Computed values

r²SCAN gives an extra S atom in amorphous WN (in one cell, at the most stable site, with nearby atoms W 2.33, W 2.39, W 2.46, W 2.68 Å away) (remark: a most stable site has a host atom moved to another place, and a lower one may have been missed; a learned potential made the glass) a Bader charge Q_B of sulfur of -0.91 e, a rough estimate of the partial volume of sulfur of 6.6 Å³ and a max. displacement u_max of the host atoms (reached by N) of 1.58 Å.